DFT results

We ran HSE on a Sn3SeTe2(11-20) slab (space group P-3m1) (8.9 Å thick) and found that its theoretical lowest direct band-gap energy E_dir is 1.047 eV. We ran HSE on the (100) surface of Mg5S3Te2 (space group I-4m2) (8.6 Å film) and found that its theoretical lowest direct band-gap energy E_dir is 2.969 eV.